Q: What does r²SCAN give for a Na–Cl defect pair (Na_Cd–Cl_Te) in cadmium telluride (CdTe) (charge 0, C3v symmetry, local vibrational mode: the highest of 2, shared by the defect's Cl and Na) (remark: the cell may be too small)?
A: The isotope shift of the harmonic wavenumber (³⁷Cl in place of ³⁵Cl at the defect's Cl) is -1.3 cm-1.

Task: estimate the LAK on r²SCAN geometries result for an In atom (bonded to 4 O at 2.05 to 2.10 Å) in a-In–Ga–Zn–O with cation ratio In:Ga:Zn = 3:1:1 (defect-free, quenched sample 5) (remark: such values missed their lab check, which had only other elements; a learned potential made the glass).
Answer: quadrupole coupling C_Q of ¹¹⁵In 222 MHz

Task: estimate the r²SCAN+rVV10 result for a neutral Te atom on Si's site in Si(111) surface with H termination (1.15 nm² cell).
Answer: mean length of the Te atom's bonds to the host (in the top atomic layer) 2.64 Å, mean length of the Te atom's bonds to the host (in the fourth atomic layer) 2.67 Å, mean length of the Te atom's bonds to the host (in the eighth atomic layer) 2.65 Å and mean length of the Te atom's bonds to the host (in the top atomic layer, without that site's H) 2.60 Å

Q: What does r²SCAN ΔSCF on r²SCAN+rVV10 geometries give for a C atom (in C4H12HfN2; bonded to 3 H and N; one of 4 alike) of the adsorbed product of the step O-H* + O-Hf(NMe2)3* → (O)2Hf(NMe2)2* + HNMe2 (earlier: Hf(NMe2)4 binds at O-H and loses NMe2 as HNMe2) on hydroxylated monoclinic HfO2(001), with 7.6 bridging OH per nm² (coverage 0.95 per nm²) (remark: not checked against measurements; the product may have lower forms)?
A: The core-level C 1s binding-energy shift (relative to C bonded to 3 H and N in gaseous Hf(NMe2)4, a mean over 8 such atoms) is -0.38 eV, the initial-state part of the C 1s shift (relative to C bonded to 3 H and N in gaseous Hf(NMe2)4, a mean over 8 such atoms) is 0.69 eV and the final-state (screening) part of the C 1s shift (relative to C bonded to 3 H and N in gaseous Hf(NMe2)4, a mean over 8 such atoms) is -1.07 eV.

Q: What does PW6B95-D3(BJ)//ωB97X-D3(BJ) give for the gas-phase ligand exchange RhH2Cl + SiH4 → RhH3 + SiH3Cl (remark: not checked against measurements)?
A: The reaction enthalpy at 298 K is -46.6 kJ/mol.

Task: estimate the optB88-vdW//rev-vdW-DF2 result for Hhfac adsorbed on Al/Cu-terminated η2-CuAl(001) (axes b < c < a) (Hhfac: hexafluoroacetylacetone (enol)) (remark: the same calculation in rev-vdW-DF2 missed its lab check).
Answer: adsorption energy (negative if bound) -3.22 eV and formation energy (against H2O(g), CH4(g), HF(g) and H2(g)) 6.33 eV

Task: estimate the LAK on r²SCAN geometries result for an O atom (bonded to 2 Ga and 1 Zn; 2.66 Å from the defect) at interstitial H (charge +1; as a hydroxyl; nearest metals Zn at 2.4 Å, Ga at 2.5 Å, Ga at 2.8 Å, Ga at 2.8 Å and Ga at 2.9 Å) in amorphous Ga-Zn mixed oxide with a molar Ga-to-Zn ratio of 2:1 (remark: such values missed their lab check; a learned potential made the glass; includes a lasting rearrangement of the glass; the sign means little, as η is near 1).
Answer: quadrupole coupling C_Q of ¹⁷O 4.45 MHz

Task: estimate the r²SCAN+rVV10 result for a rearranged form of fluorinated α-Al2O3(1-102), with terminal F and bridging F, after replacing 2.5 O per nm² by 2 F each (1.22 nm² cell) (remark: a rebuilt layer, which a real surface needn't reach).
Answer: mean Bader charge before the modification (lifted surface Al bonded to 2 F of the added atoms) 2.62 e, mean Bader charge after the modification (lifted surface Al bonded to 2 F of the added atoms) 2.64 e, mean length of the intact back bonds to F before the modification (lifted surface Al bonded to 2 F of the added atoms) 1.823 Å and mean length of the intact back bonds to F after the modification (lifted surface Al bonded to 2 F of the added atoms) 1.836 Å

Q: What does r²SCAN give for a V_O filled by one H in amorphous In-Ti-O, In:Ti = 5:1 (charge 0, with H bonded to Ti at 1.85 Å, Ti at 1.96 Å, and 2.31 Å from the nearest O) (remark: a learned potential made the glass)?
A: The Bader charge of H is -0.58 e.

Task: estimate the harmonic transition-state theory on optB88-vdW//rev-vdW-DF2 result for the reaction HCl* → Cl* + H* on Al/Rh-terminated RhAl(110) precovered with 7.9 P per nm² (1.01 nm² cell) (remark: the same calculation in rev-vdW-DF2 missed its lab check on clean surfaces' barriers; the layer has a lower arrangement that the search missed; the surface itself rearranges; the search may have missed a lower arrangement of the layer).
Answer: log10 of the forward rate constant in s⁻¹ (200 °C) 12.0, log10 of the forward rate constant in s⁻¹ (300 °C) 11.9, log10 of the forward rate constant in s⁻¹ (400 °C) 11.9 and log10 of the reaction probability per collision from the gas (300 °C) 0.0

Q: What does r²SCAN+rVV10//rev-vdW-DF2 give for the reaction SiH3N(CH3)2* → N(CH3)2* + SiH3* on Si-terminated PtSi(011) (axes b < a < c) precovered with 3.8 PF3 per nm² (1.58 nm² cell) (remark: the same calculation in rev-vdW-DF2 missed its lab check on clean surfaces' barriers; the layer rearranges into a lower form than its reference; the barrier may be far too high, as the path may not begin at the reactant's lowest pose; counts from the reactant's rearranged layer; the top may be too high, as its layer is in a higher form than the reactant's)?
A: The activation barrier from the adsorbed reactant is 1.07 eV.

Task: estimate the LAK on r²SCAN geometries result for an In atom (bonded to 5 O and 1 H; to 6 O without the defect; 2.29 Å from the defect) at an O vacancy holding two H (charge +2; as one H on metal and a hydroxyl; the missing O was bonded to 2 In and 2 Ga; nearest metals Ga at 1.7 Å, In at 2.3 Å, In at 2.4 Å, Ga at 2.6 Å and In at 3.5 Å) in amorphous In-Ga-Zn oxide (In:Ga:Zn = 3:2:1) (remark: such values missed their lab check, which had only other elements; a learned potential made the glass).
Answer: quadrupole coupling C_Q of ¹¹⁵In 292 MHz

Task: estimate the optB88-vdW//rev-vdW-DF2 result for Br loss from SiHBr3* to give SiHBr2* and Br* on the Si-terminated (10-11) facet of hexagonal-phase MoSi2 (remark: not checked against measurements; the surface itself rearranges; a bond is so stretched that an adsorbate may be little more than its pieces).
Answer: reaction energy (each species adsorbed separately) -1.13 eV

Task: estimate the rev-vdW-DF2//r²SCAN+rVV10 result for the ligand transfer F* + BCl3 → Cl* + BFCl2, which hands Cl to a top Ga atom (originally bonded to 5 F) on GaF3(01-12) at its fivefold site (2.01 nm² cell) (remark: not checked against measurements).
Answer: energy of the most strongly bound state found (relative to the separated reactants) -1.72 eV

Task: estimate the RPBE ΔSCF on r²SCAN+rVV10 geometries result for a surface Mo atom (bonded to H and 10 Mo, and to C of the adsorbate; 0.1 Å above the adsorbate-free surface's top heavy atom; one of 2 alike) beside reacted SiH2(NEt2)2 (split into C8H21N2Si (on Mo) and H (on Mo)) on pristine molybdenum (110) substrate (coverage 0.65 per nm²) (remark: its lab check passed, but had no case like this; other products may be lower).
Answer: core-level Mo 3d5/2 binding energy (from the Fermi level, calibrated to one measured line) 227.80 eV and core-level Mo 3d5/2 binding-energy shift (relative to the substrate's own line) -0.09 eV

Q: What does HSE06 on r²SCAN+rVV10 geometries give for wurtzite AlN with Ca on 12.5% of the cation sites and compensating vacancies on 4.17% of the N sites (stress-free, one quasi-random Al42Ca6N46 cell) (remark: this method missed its lab check)?
A: The calculated band gap (counting any defect levels) is 1.64 eV.

Task: estimate the HSE result for a Ge dangling bond bonded to two Si atoms and one Ge atom near the interface between SiO2 and fully relaxed Si0.5Ge0.5(001) (0.6 Å into the Si0.5Ge0.5 from interface 2) (remark: one site in one model; this method failed its lab check on Si and SiC).
Answer: transition level above valence band of Si0.5Ge0.5 (0/-1) 0.48 eV

Task: estimate the r²SCAN ΔSCF on r²SCAN+rVV10 geometries result for an Al atom (in C2H6Al; bonded to 2 C, and to 2 Si and 2 Ti of the surface) of reacted AlHMe2 (split into C2H6Al (on Si and Ti) and H (on Si and Ti)) on clean C54 TiSi2(001) surface (coverage 0.64 per nm²) (remark: not checked against measurements; the thin slab distorts; the surface is metastable, as it has a lower form; other products may be lower).
Answer: core-level Al 2p3/2 binding-energy shift (relative to Al bonded to H and 2 C in gaseous AlHMe2, after adding the adsorbate-free surface's work function) -3.43 eV, initial-state part of the Al 2p3/2 shift (relative to Al bonded to H and 2 C in gaseous AlHMe2, after adding the adsorbate-free surface's work function) -0.04 eV and final-state (screening) part of the Al 2p3/2 shift (relative to Al bonded to H and 2 C in gaseous AlHMe2, after adding the adsorbate-free surface's work function) -3.39 eV

Q: What does r²SCAN give for wurtzite ZnS doped with 8.33% Ca on the cation sites (stress-free, one quasi-random Zn44Ca4S48 cell, uniform polarization reversal through the layered hexagonal structure) (remark: not checked against measurements)?
A: The switching barrier is 288.4 meV per formula unit, the energy of the reversed state relative to the start, with the dopants left in place is -0.2 meV per formula unit and the spontaneous polarization (half the charge switched along c) is 60.2 μC/cm².

Task: estimate the PBE0-D3(BJ)//ωB97X-D3(BJ) result for the metathesis reaction HfI4 + TiCl4 → HfClI3 + TiCl3I in the gas phase (remark: not checked against measurements; a lower saddle may exist).
Answer: transition-state enthalpy at 298 K (relative to the separated reactants, singlet path, step 1 of 2) -13.1 kJ/mol

Q: What does r²SCAN+rVV10 with HSE06 band edges give for a F dopant on a Te site (F_Te) in Mg3CdTe4 (P-43m) (an ordered alloy, in the growth that favours it most, with chemical potentials relative to the elements of -5.31 eV for F and -1.03 eV for Te) (remark: not checked against measurements)?
A: The formation energy with Fermi level at valence band top (charge +1) is 0.49 eV, the formation energy with Fermi level at valence band top (charge 0) is 2.59 eV, the formation energy with Fermi level at valence band top (charge -1) is 4.16 eV and the formation energy with Fermi level in mid gap is 1.87 eV.

Task: estimate the HSE result for Mg on Hf's site next to Si on Hf's site in HfZrO4 (Pc) (polar orthorhombic phase, Hf and Zr in alternate (001) planes, charge -1, spin 1/2, about C1 symmetry, nucleus: Hf with 7 O at 2.04 to 2.20 Å, 2.04 Å from the atom with the most spin) (remark: this charge is never the stable one).
Answer: net spin on the atom (in its Voronoi cell) -0.017 electrons, net s spin on the atom (in its PAW sphere) -0.001 electrons, net p spin on the atom (in its PAW sphere) -0.001 electrons and net d spin on the atom (in its PAW sphere) -0.017 electrons

Task: estimate the optB86b-vdW on r²SCAN geometries result for Mo migration by the vacancy mechanism in RuAl (Pm-3m) (starting from Mo on Ru's site and a vacancy of Ru, whose lowest pair has Mo moved to Al's site) (remark: not checked against measurements; an upper bound; activation energies built on it missed their lab check).
Answer: migration barrier (in all three dimensions) 2.49 eV and top of the highest hop in which the guest moves (above the lowest guest-vacancy pair) 1.86 eV

Q: What does HSE06-D3(BJ)//r²SCAN+rVV10 give for a neutral As atom on N's site in clean GaN(11-20) (1.14 nm² cell) (remark: r2SCAN+rVV10 missed its lab check)?
A: The segregation energy from the fifth atomic layer to the top atomic layer (negative if favourable) is -3.33 eV, the segregation energy from the fifth atomic layer to the second atomic layer (negative if favourable) is -0.52 eV, the segregation energy from the fifth atomic layer to the third atomic layer (negative if favourable) is -0.31 eV and the segregation energy from the fifth atomic layer to the fourth atomic layer (negative if favourable) is -0.07 eV.

Q: What does rev-vdW-DF2 give for CH3OH adsorbed on Ir(211) already carrying 12.8 F adatoms per square nanometre (1.09 nm² cell)?
A: The net Bader charge on the adsorbate is 0.28 e, the work function change on adsorption is -0.39 eV and the highest harmonic wavenumber of the adsorbate is 3120 cm-1.

Q: What does rev-vdW-DF2 give for *Mo(HBr)(NH)Br3 → *Mo(NH)Br3 + *HBr on β-Mo2N(001) (Mo/N-terminated) (remark: this method missed its lab check)?
A: The activation barrier from the adsorbed reactant is 0.84 eV.

Q: What does PBEsol ΔSCF on r²SCAN+rVV10 geometries give for a C atom (bonded to 3 H and Si; one of 2 alike) of intact adsorbed SiMe2(NMe2)2 on pristine copper (100) substrate (coverage 0.99 per nm²) (remark: its lab check passed, but had no case like this; the hole is probably overscreened in this small cell)?
A: The core-level C 1s binding energy (from the Fermi level, calibrated to one measured line) is 284.78 eV.

Q: What does r²SCAN on r²SCAN+rVV10 geometries give for a surface Si atom (bonded to 4 Si; 1.1 Å below the adsorbate-free surface's top heavy atom; one of 2 alike) beside reacted AlMe2Cl (split into CH3AlCl (on Si) and CH3 (on Si)) on bare Si(111), with adatoms and rest atoms (2×2) (coverage 0.65 per nm²) (remark: the real surface's full reconstruction is left out; other products may be lower)?
A: The Bader charge of Si (ground state) is -0.04 e, the Bader charge of Si (with the core hole, counting its charge) is -1.38 e and the range of the initial-state Si 2p3/2 shifts over the like atoms (highest less lowest) is 0.09 eV.

Q: What does LDA on r²SCAN+rVV10 geometries give for a shorted capacitor of wurtzite Ga0.67Sc0.33N (0001) between Al-ended RuAl(001) electrodes (8 cation planes thick, ordered alloy with zigzag chains of the rarer cation, CsCl-type RuAl strained to fit the film, abrupt single-domain model) (remark: not checked against measurements)?
A: The out-of-plane electric field in the film (negative if it opposes the polarization) is -0.9 MV/cm.

Task: estimate the rev-vdW-DF2 result for SiH3CH3* scission to SiH2CH3* + H* over Ni-terminated δ-phase Ni2Si (100) (lattice axes b < a < c) carrying 7.6 preadsorbed CH3 per nm² (1.05 nm² cell) (remark: the layer rearranges into a higher form than its reference, and a lower one may exist; the search may have missed a lower arrangement of the layer; getting through the layer probably has a higher barrier).
Answer: Si-H distance in the transition state (breaking bond) 2.61 Å, magnitude of the transition state's imaginary frequency (rigid slab) 271 cm-1, net Bader charge on the adsorbate in the transition state -0.10 e and zero-point correction to the forward barrier -0.03 eV

Task: estimate the r²SCAN+rVV10 result for a surface O atom (bonded to Ti, and to Ti of the adsorbate; accepting an H bond from O; 0.1 Å above the adsorbate-free surface's top heavy atom) beside the adsorbed product of the step O-H* + Ti(NEt2)4 → O-Ti(NEt2)3* + HNEt2 on (001)-oriented anatase TiO2 after surface hydroxylation (4.7 × 10¹⁴ terminal OH groups/cm²) (coverage 0.78 per nm²) (remark: the real surface's full reconstruction is left out; the product may have lower forms).
Answer: bond length O-Ti 1.78 Å, bond length O-Ti (to the adsorbate) 1.97 Å and hydrogen-bond length from H to its acceptor (accepted from O) 1.58 Å

Q: What does rev-vdW-DF2 give for the reaction cyclo[CH2CH2CH2CH2CH2CH2CHCH]* → cyclo[CH2CH2CH2CHCH2CH2CHCH]* + H* on Rh(100) (remark: not checked against measurements)?
A: The reaction energy (each species adsorbed separately) is 0.10 eV.